chalcopyrite MgSiAs2 (space group I-42d, #122)
functional: the RPA on a second structure type (on r2SCAN's orbitals)
relative energy of the α-NaFeO2 structure type in the random-phase approximation: 266 meV atom⁻¹
abs(ΔE_RPA) relative to the alpha-NaFeO2-type phase: 266 meV atom⁻¹

AgInTe2 (space group I-42d, #122)
functional: the RPA on a second structure type (on r2SCAN's orbitals)
relative energy of the α-NaFeO2 structure type in the random-phase approximation: 109 meV atom⁻¹
abs(ΔE_RPA) relative to the alpha-NaFeO2-type phase: 109 meV atom⁻¹

CuHgTe2 (space group I-42d, #122)
functional: the RPA on a second structure type (on r2SCAN's orbitals)
relative energy of the α-NaFeO2 structure type in the random-phase approximation: 58 meV atom⁻¹
abs(ΔE_RPA) relative to the alpha-NaFeO2-type phase: 58 meV atom⁻¹

MgBeTe2 (space group I-42d)
functional: the RPA on a second structure type (on r2SCAN's orbitals)
relative energy of the α-NaFeO2 structure type in the random-phase approximation: 333 meV atom⁻¹
abs(ΔE_RPA) relative to the alpha-NaFeO2-type phase: 333 meV atom⁻¹

chalcopyrite BeGeAs2
functional: the RPA on a second structure type (on r2SCAN's orbitals)
relative energy of the α-NaFeO2 structure type in the random-phase approximation: 492 meV atom⁻¹
abs(ΔE_RPA) relative to the alpha-NaFeO2-type phase: 492 meV atom⁻¹

Zn2AsI (space group I-42d, #122)
functional: the RPA on a second structure type (on r2SCAN's orbitals)
relative energy of the α-NaFeO2 structure type in the random-phase approximation: 238 meV atom⁻¹
abs(ΔE_RPA) relative to the alpha-NaFeO2-type phase: 238 meV atom⁻¹